DFT results

Within r2SCAN, orthorhombic Au12 In3 Sb1 in Fmm2 is found to have a calculated energy gap of 0.00 eV.
cubic Cl6 K2 Mn1 in Fm3̄m was studied in r2SCAN, where its maximum atom-resolved spin moment equals 3.003 μ_B.
A neutral nickel-on-sulfur antisite defect (Ni_S) (next to 4 Co) in rhombohedral Co4 Ni1 S8 V1 in R3m (28-atom cell, from the pure elements) was studied in PET-OMat-S (machine-learned potential), where its defect formation enthalpy ΔH_f equals 2.73 eV.
Ge substituting for Al in V3Al in Pm-3n (12.5% Ge) was studied in r2SCAN, where its DOS within ~0.4 eV of E_F equals 1.395 states/eV per atom.
Within HSE06, a neutral missing chromium atom (VCr) in rhombohedral Co1 Cr1 La2 O6 in R3̄ (40-atom cell, from the pure elements) (remark: doubtful: it includes the strain energy of another functional's geometry) is found to have a defect formation enthalpy ΔH_f of 8.71 eV.
Within PBEsol, a tetragonal Ni8 Ru1(101) slab in I4/mmm (12.7 Å film) is found to have a total magnetic moment per atom of 0.62 μB/atom.
triclinic Ge5 S5 Se1 in P1 was studied in PET-OMat-S (machine-learned potential), where its isotropic shear modulus μ (Hill approximation) equals 21.77 GPa, its E_Hill equals 52.93 GPa, its maximum zone-centre vibrational frequency of the computational cell equals 248.0 cm⁻¹, its excess enthalpy over a mechanical mixture of C2/m Ge₅Se₆ and C2/m Ge₅S₆ equals 1.006 meV/atom, its polycrystalline Poisson's ratio ν (Hill average) equals 0.216 and its longitudinal wave speed c_L in a polycrystal equals 3.749 km s⁻¹.
The (11-20) surface of HfZr2TiN4 in P-6m2 (7.7 Å film) was studied in HISS, where its DOS within ~0.2 eV of E_F equals 0.299 states/eV per atom.
A neutral missing indium atom (VIn) (site 4 of 4) in triclinic Al1 As2 In2 P1 in P1 (24-atom cell) was studied in HSE06, where its calculated largest energy gap near the Fermi level equals 1.248 eV and its calculated energy separation between the highest filled and lowest empty states equals 0.000 eV.
Within LDA, a MoPt2-type WPt₂(010) slab (5.9 Å film) is found to have a calculated energy gap of 0.00 eV.
RhPSe in P213 was studied in r2SCAN, where its heat of formation equals -0.74 eV atom⁻¹.
triclinic Ag1 Al2 Cu1 S2 Te2 in P1 was studied in r2SCAN, where its heat of formation equals -0.65 eV atom⁻¹.